{"compound": "diamond cubic elemental silicon", "space_group": "Fd3̄m", "system": "complex formed by a substitutional As impurity and a substitutional Se impurity (AsSi–SeSi), net spin moment: 0 μB for charge +1, 1 μB for charge 0", "method": "HISS + one-dimensional multiphonon theory with HSE06 coupling", "remark": "from an extrapolated curve; other routes probably dominate; such values missed their lab check badly, and real capture can be far faster", "direct multiphonon capture cross-section at 300 K (electron capture at charge +1) [cm²]": 1.5e-14}
{"compound": "amorphous InGaZnO₄ with a low mass density of 4.75 g cm⁻³", "system": "In atom (bonded to 5 O; 3.90 Å from the defect) at an O vacancy (charge +2; the missing O was bonded to 1 In and 2 Ga; nearest metals Ga at 1.9 Å, Ga at 2.0 Å, In at 2.4 Å, Ga at 3.3 Å and Ga at 3.5 Å)", "method": "HSE06 on r2SCAN geometries", "remark": "such values missed their lab check, which had only other elements; a learned potential made the glass", "quadrupole coupling C_Q of ¹¹⁵In [MHz]": -194}
{"compound": "gas-phase dissociative ionization e⁻ + TaCl4(NHMe) → TaCl4⁺ + NHMe + 2 e⁻", "method": "PBE0-D3(BJ)//ωB97X-D3(BJ)", "remark": "not checked against measurements", "thermochemical threshold energy at 0 K [eV]": 10.50}
{"compound": "HfO₂ (polar orthorhombic, No. 29) doped with La and Ta on 12.5% and 12.5% of the cation sites respectively", "system": "zero stress, single Hf₂₄La₄Ta₄O₆₄ SQS, single domain, axis 1 ∥ long axis, axis 3 ∥ P (fluorite reference)", "method": "LDA", "remark": "not checked against measurements", "piezoelectric constant d33,f of a clamped film (along c) [pm/V]": -7.10}
{"compound": "amorphous InGaZnO_x (In/Ga/Zn molar ratio 2/1/3)", "system": "In atom (neighbours O at 2.08, 2.08, 2.12, 2.15 and 2.33 Å; nearest metal Ga at 3.00 Å; 4.99 Å from the defect) at an O vacancy (charge +1; the missing O was bonded to 1 In and 2 Zn; nearest metals Zn at 1.5 Å, In at 2.0 Å, Zn at 2.6 Å, Zn at 3.3 Å and Zn at 3.4 Å)", "method": "LAK on r2SCAN geometries", "remark": "a learned potential made the glass; it may ionize in a larger cell; this form is never the stable one in HSE06", "net s spin on the atom (in its PAW sphere) [electrons]": 0.003, "net p spin on the atom (in its PAW sphere) [electrons]": 0.001, "net d spin on the atom (in its PAW sphere) [electrons]": 0.000}
{"compound": "CH₂C(O)NC on Ni(111)", "method": "rev-vdW-DF2", "net Bader charge on the adsorbate [e]": -0.93, "work function change on adsorption (one adsorbate per 0.85 nm²) [eV]": -0.05, "highest harmonic wavenumber of the adsorbate [cm-1]": 3104}
{"compound": "hydrolytic cleavage of the Si-Si bond of SiF₃-Si(SiH₃)₃ in liquid water (cluster model for Si)", "system": "+3 explicit H2O, pure H2O, associative", "method": "ωB97M-V/C-PCM//B3LYP-D4", "remark": "this method missed its lab check; the change with temperature is unreliable", "log10 of the Eyring rate per bond in s⁻¹ (80 °C, in pure water)": -2.0, "log10 of the Eyring rate per bond in s⁻¹ (160 °C, in pure water)": -0.9}
{"compound": "amorphous In-Ga-Zn oxide (In:Ga:Zn = 3:2:1)", "system": "Ga atom (bonded to 4 O; 2.96 Å from the defect) at interstitial H (charge -1; as H on metal; nearest metals In at 1.9 Å, In at 2.0 Å, Ga at 2.8 Å, Ga at 3.0 Å and In at 3.5 Å)", "method": "HSE06 on r2SCAN geometries", "remark": "such values missed their lab check; a learned potential made the glass; the structure isn't a minimum in HSE06; usually not the lowest form at this charge", "quadrupole coupling C_Q of ⁷¹Ga [MHz]": -25.8}
{"compound": "C adatom layer on the (211) face of rhodium", "system": "supercell area of 1.07 nm²", "method": "rev-vdW-DF2", "remark": "the surface itself rearranges; at best metastable in rev-vdW-DF2", "work function (15.9 per nm²) [eV]": 5.63, "mean Bader charge per adsorbate (15.9 per nm²) [e]": -0.42}
{"compound": "the aqueous cleavage of the In-N bond of [In(OH)3-NH2]⁻ (a cluster model of InN in an alkali) by HCl", "system": "3 further explicit waters, etchant at 1 mol/L, its parts already together, a path on which the metal first binds the new group", "method": "ωB97M-V/C-PCM//B3LYP-D4", "remark": "this method missed its lab check; includes the metal's uptake of water; the metal may hold too few waters", "Gibbs energy of the reactant complex relative to the separated reactants (25 °C) [kJ/mol]": -136.1, "Gibbs energy of the first transition state relative to the separated reactants (In-Cl forms, 25 °C) [kJ/mol]": -116.2, "Gibbs energy of the intermediate relative to the separated reactants (with the bond whole and a new group other than water on the metal, 25 °C) [kJ/mol]": -152.8, "Gibbs energy of the second transition state relative to the separated reactants (In-N breaks, 25 °C) [kJ/mol]": -114.8, "Gibbs energy of the product complex relative to the separated reactants (25 °C) [kJ/mol]": -134.8}
{"compound": "formation of CH₂CCC* and H* from adsorbed CH₂CCHC on (010)-oriented ScSi with Sc/Si surface termination (Miller indices for c < a < b)", "method": "rev-vdW-DF2", "C-H distance in the transition state (breaking bond) [Å]": 1.56, "magnitude of the transition state's imaginary frequency (rigid slab) [cm-1]": 828, "net Bader charge on the adsorbate in the transition state [e]": -2.66, "zero-point correction to the forward barrier [eV]": -0.16}
{"compound": "vacant O site in amorphous In₂O₃", "system": "simulation cell of 180 atoms, sample ID 2", "method": "r2SCAN + transition-state theory", "remark": "a learned potential made the glass; not checked against measurements; corrected for the glass's own relaxation", "activation energy of the defect's diffusivity (charge +2, 100 to 400 °C) [eV]": 1.14, "log10 of the diffusivity's Arrhenius prefactor in cm²/s (charge +2, 100 to 400 °C)": -2.0}
{"compound": "bare, unpassivated (100) TiN", "system": "Mo atom (in ClMoO2; bonded to 2 O and Cl, and to N and Ti of the surface) of the adsorbed product of the step MoO2Cl2 → MoO2Cl* + Cl*, at a coverage of 0.86/nm²", "method": "PBEsol ΔSCF on r2SCAN+rVV10 geometries", "remark": "its lab check passed, but had no case like this; its calibration, in a metal, may not carry over; the product may have lower forms; less sure for a transition metal in a compound", "core-level Mo 3d5/2 binding energy (from the Fermi level, calibrated to one measured line) [eV]": 228.94}
{"compound": "copper", "space_group": "Fm3̄m", "system": "La_Cu at the (111) intrinsic stacking fault", "method": "r2SCAN", "remark": "this method missed its lab check", "change in the fault energy per 1% of sites (estimated for a dilute random solution) [mJ/m²]": -9.7}
{"compound": "amorphous Si3N4 with 4.3 NH2 and 4.3 NH per nm²", "system": "tricarbonyl(trimethylenemethane)ruthenium adsorbed on a full inhibitor layer of acetic acid (bound by AcOH + NH2* → C2H3O2* + NH3; 4.3 per nm²), less one molecule per cell,, 1.16 nm² cell", "method": "r2SCAN+rVV10", "remark": "one patch of a glass that a learned potential made; the slab has a lower form", "shortest distance from the molecule's H to an inhibitor's O [Å]": 2.40, "height of the precursor's Ru above the undisturbed layer's top heavy atom [Å]": 0.9, "net Bader charge of the adsorbed molecule [e]": -0.02}
{"compound": "MoO(HCl)(NH₂)* → MoO(NH₂)* + HCl* on the Mo/N-terminated β-Mo₂N(001) surface", "method": "harmonic transition-state theory on optB88-vdW//rev-vdW-DF2", "remark": "the same calculation in rev-vdW-DF2 missed its lab check on barriers; only an estimate, as no saddle converged", "log10 of the backward rate constant in s⁻¹ (300 °C, per site at unit coverages)": 5.0}
{"compound": "reaction WCl₅(g) + SiH₄(g) → W(SiH₃)Cl₄(g) + HCl(g)", "method": "ωB97X-D3(BJ)", "W-Cl distance (reacting bond in the first reactant) [Å]": 2.30, "W-Cl Mayer bond order (reacting bond in the first reactant)": 1.10, "Hirshfeld charge on the W in the first reactant [e]": 0.51, "H-Si distance (reacting bond in the second reactant) [Å]": 1.48, "H-Si Mayer bond order (reacting bond in the second reactant)": 0.96}
{"compound": "surface reaction SiI₃N(C(CH₃)(NCH(CH₃)₂))(CH(CH₃)₂)(ads) → iPr-amd(ads) + SiI₃(ads) on NiSi₂(111) with Si termination", "system": "iPr-amd: N,N'-diisopropylacetamidinate", "method": "optB88-vdW//rev-vdW-DF2", "remark": "not checked against measurements; a lower, chelated state may have been missed", "reaction energy (each species adsorbed separately) [eV]": -1.73}
{"compound": "the gas-phase reaction HfCp(NMe2)3 + HF → HfCpF(NMe2)2 + HNMe2", "method": "transition-state theory on ωB97M(2)//PBE0-D3(BJ)", "remark": "not checked against measurements; the reactants first form a complex; the barrier from the reactants' complex may be much higher", "log10 of the rate per molecule in s⁻¹ under 100 Pa of the co-reactant (200 °C)": 6.9, "log10 of the rate per molecule in s⁻¹ under 100 Pa of the co-reactant (300 °C)": 6.0, "log10 of the rate per molecule in s⁻¹ under 100 Pa of the co-reactant (400 °C)": 5.4}
{"compound": "Ir(111), with a quarter layer of O in fcc hollows (2×2)", "system": "surface Ir atom (bonded to 9 Ir, and to Cl of the adsorbate; 1.2 Å below the adsorbate-free surface's top heavy atom; one of 3 alike) beside reacted Si2Cl6 (split into Cl2Si (on Ir and O), Cl3OSi (with O from the slab, on Ir) and Cl (on Ir)), coverage 0.98 per nm²", "method": "RPBE ΔSCF on r2SCAN+rVV10 geometries", "remark": "its lab check passed, but had no case like this; other products may be lower", "core-level Ir 4f7/2 binding energy (from the Fermi level, calibrated to one measured line) [eV]": 60.50, "core-level Ir 4f7/2 binding-energy shift (relative to the substrate's own line) [eV]": -0.31}
{"compound": "the aqueous cleavage of the Zn-O bond of Zn(OH)(H2O)2-OZn(OH)(H2O)2 (a cluster model of an oxide of In, Ga, Zn or Sn, such as IGZO or ITO) by NH2OH (by its O)", "system": "3 further explicit waters, etchant at 1 mol/L, a path on which the metal first binds the new group", "method": "PBE0-D3(BJ)/SMD//B3LYP-D4", "remark": "this method missed its lab check; includes the metal's uptake of water; the metal may hold too few waters; forms with a further bridge, which can be much lower, were left out", "Gibbs energy of the reactant complex relative to the separated reactants (25 °C) [kJ/mol]": -16.4, "Gibbs energy of the first transition state relative to the separated reactants (Zn-O forms, 25 °C) [kJ/mol]": 8.2, "Gibbs energy of the intermediate relative to the separated reactants (with the bond whole and a new group other than water on the metal, 25 °C) [kJ/mol]": -19.1, "Gibbs energy of the second transition state relative to the separated reactants (Zn-O breaks, 25 °C) [kJ/mol]": 23.8, "Gibbs energy of the product complex relative to the separated reactants (25 °C) [kJ/mol]": 3.9}
{"compound": "EtSH adsorbed on hydroxylated monoclinic HfO2(-111), with 2.3 terminal OH and 2.3 bridging OH per nm²", "system": "coverage 0.76 per nm², intact", "method": "RPA@PBEsol//r2SCAN+rVV10", "remark": "not checked against measurements", "adsorption energy (negative if bound) [eV]": -0.92}
{"compound": "Co(0001) whose terrace holds 7.1 Cl atoms per nm²", "system": "etch step *CoCl2 + *Cl → CoCl3(g) (the Co is an adatom, and takes Cl from the terrace), 0.84 nm² supercell", "method": "RPBE//r2SCAN+rVV10", "remark": "not checked against measurements", "reaction energy (to the adsorbed products, before desorption) [eV]": -0.03, "reaction energy (to the adsorbed product in its lowest form found) [eV]": -0.67}
{"compound": "C₂H₆* dissociation to C₂H₅* + H* at the (111) surface of molybdenum", "method": "harmonic transition-state theory on optB88-vdW//rev-vdW-DF2", "remark": "the same calculation in rev-vdW-DF2 missed its lab check on barriers", "log10 of the forward rate constant in s⁻¹ (200 °C)": 6.9, "log10 of the forward rate constant in s⁻¹ (300 °C)": 7.8, "log10 of the forward rate constant in s⁻¹ (400 °C)": 8.4, "log10 of the backward rate constant in s⁻¹ (300 °C, per site at unit coverages)": 4.7, "log10 of the reaction probability per collision from the gas (300 °C)": -4.0}
{"compound": "OH-containing amorphous SiO₂ (OH/Si molar ratio 1/6, cell composition Si₃₆O₇₅H₆)", "system": "reaction Si-O + H2O → Si-OH + H-O of one molecule with one Si-O bond, a single typical 1.62 Å bond between the attacked Si (bound to 4 O) and the leaving O (bound to 2 Si, bond angle 142°)", "method": "r2SCAN+rVV10", "remark": "not checked against measurements; the glass is a bond-switching model", "energy of the molecule beside the bond before it reacts (relative to the free gas and the empty glass) [eV]": -0.74}
{"compound": "Zn_Mo point defect in suspended monolayer 2H-MoSe₂", "method": "rev-vdW-DF2", "remark": "such values missed their lab check", "transition level above valence band (-1/-2) [eV]": 1.74, "transition level below conduction band (-1/-2) [eV]": -0.24, "transition level relative to the vacuum level (-1/-2) [eV]": -3.80}
{"compound": "an isolated pair of neutral Li and Ar atoms", "system": "lowest electronic state found, the interaction energy over the bare nuclei's repulsion", "method": "scalar-relativistic r2SCAN", "remark": "not checked against measurements", "screening function (3.25 Å apart)": 0.000177}
{"compound": "a single Cl adatom on bare tetragonal W2N(001), of the β-Mo2N type", "method": "rev-vdW-DF2", "remark": "the surface is metastable, as it has a lower form", "distance to the nearest W atom (at its lowest site) [Å]": 2.53, "height above the clean surface's outermost atom (at its lowest site) [Å]": 1.81, "Bader charge (at its lowest site) [e]": -0.60, "magnitude of its Hirshfeld spin moment (at its lowest site) [μB]": 0.00}
{"compound": "amorphous In-Zn oxide (In:Zn = 5:1)", "system": "In atom (bonded to 4 O at 2.04 to 2.09 Å), defect-free, quenched sample 1", "method": "LAK on r2SCAN geometries", "remark": "such values missed their lab check, which had only other elements; a learned potential made the glass", "quadrupole coupling C_Q of ¹¹⁵In [MHz]": 165}
{"compound": "Sn₂NiLa", "space_group": "Cmcm", "system": "r2SCAN cell and atomic positions, with b > c > a", "method": "r2SCAN", "mean Fermi velocity [×10⁵ m/s]": 5.93}
{"compound": "gaseous CH3CHCH", "method": "ωB97M-V//ωB97X-D3(BJ)", "remark": "not checked against measurements", "adiabatic electron affinity [eV]": 0.77}
{"compound": "wurtzite-phase AlN in which 2.08% vacancies on the cation sublattice are compensated by 2.08% vacancies on the nitrogen sublattice", "system": "σ = 0, Al₄₇N₄₇ supercell", "method": "HSE06", "remark": "the same calculation in r2SCAN+rVV10 missed its lab check", "optical permittivity perpendicular to c": 4.14, "optical permittivity along c": 4.29}